r2SCAN+SOC predicts that trigonal Sn$_5$Ge$_7$ (space group P3) has a near-Fermi-level density of states (DOS, window half-width ≈ 0.4 eV) of 0.081 states/eV per atom. DFT-LDA gives the Sn$_{Ga}$ defect in tetragonal LiAgGa$_2$S$_4$ (space group I-42m) (site fraction 1/8) (remark: doubtful) a net spin magnetization integrated over the cell of 0.095 μB and a largest single-site spin moment (m$_{max}$) of 0.022 μB. DFT (PBEsol) predicts that UFe2CSi (space group Cmcm) has a near-Fermi-level density of states (DOS, window half-width ≈ 0.4 eV) of 1.319 states/eV per atom, a degree of spin polarisation around E$_F$ of 16.88 % and a largest single-site spin moment (m$_{max}$) of 0.652 μB. vdW-DF-cx predicts that monoclinic Mg$_2$Ga$_2$Al$_3$ (space group C2/m) has a near-Fermi-level density of states (DOS, window half-width ≈ 0.2 eV) of 0.288 states/eV per atom. DFT (PBEsol) predicts that a (110) film of NbAu$_2$Ag (approx. thickness 8 Å, Zn instead of the outermost Ag) (remark: doubtful) has a near-Fermi-level density of states (DOS, window half-width ≈ 0.2 eV) of 0.837 states/eV per atom. DFT (r2SCAN) gives the Au$_{In}^{0}$ defect (site 1 of 2) in tetragonal Au$_{15}$AgIn$_4$ (space group P4/mmm) (supercell size: 40 atoms) a near-Fermi-level density of states (DOS, window half-width ≈ 0.4 eV) of 0.303 states/eV per atom. DFT (PBEsol) gives the Zn$_{Co}$ defect in rhombohedral CoOsF$_6$ (space group R-3) (site fraction 1/4) (remark: doubtful: two programs disagree under PBEsol) an energy of substitution of -1.80 eV. DFT (PBEsol) predicts that orthorhombic Ti$_3$TaNb$_2$GeSi$_2$ (space group Amm2) has a longitudinal sound velocity v$_l$ (polycrystalline) of 6.328 km s⁻¹, a transverse acoustic velocity v$_T$ in polycrystalline form of 3.464 km s⁻¹ and a Debye temperature from elastic constants of 459.4 K. TPSS predicts that the Ge$_{Si}^{0}$ defect (3-fold site) in cubic Si$_8$C$_7$Ge (space group F-43m) (pure-element reservoirs, 64-atom supercell) (remark: doubtful: it includes the strain energy of another functional's geometry) has a formation enthalpy of 1.23 eV. DFT (r2SCAN) gives the Sn$_{Ag}^{0}$ defect (12-fold site) in tetragonal Ag$_5$InSn (space group P4/mmm) (pure-element reservoirs, 28-atom supercell) (remark: doubtful) a formation enthalpy of 0.63 eV. DFT (PBEsol) gives B5PAs2Sb2 (space group Imm2) a transverse acoustic velocity v$_T$ in polycrystalline form of 4.535 km s⁻¹ and a Debye temperature from elastic constants of 605.8 K. SevenNet-0 (machine-learned potential) gives the (10-10) surface of Li2BaMg2Si2 (space group R-3m) (6.5 Å film) a surface energy per unit area of 0.84 J m⁻². PBEsol+DMFT gives a neutral Co-on-Mo antisite in MoCo2Al (space group Fm-3m) (32-atom cell) a highest long-lived on-site d-electron moment in the paramagnetic (PM) phase of 1.579 μB and a max. d-shell μ$_{inst}$ of 1.854 μB. DFT (PBEsol) predicts that the Al$_{Co}^{0}$ defect in tetragonal CoNi$_2$CuAl$_4$ (space group P4mm) (supercell size: 32 atoms) has a near-Fermi-level density of states (DOS, window half-width ≈ 0.4 eV) of 0.363 states/eV per atom, a degree of spin polarisation around E$_F$ of -1.46 %, a net spin magnetization integrated over the cell of 0.607 μB and a largest single-site spin moment (m$_{max}$) of 0.336 μB. DFT (r2SCAN) gives a neutral Cu-on-In antisite in Cu2BiInSe4 (space group I-42m) (32-atom cell) a mean outward displacement of first-shell atoms from the defect site of -0.190 angstrom and a largest displacement magnitude among host-lattice atoms of 0.192 angstrom. vdW-DF3-opt2 predicts that a sheet of NbTe$_2$ has a workfunction of 5.26 eV.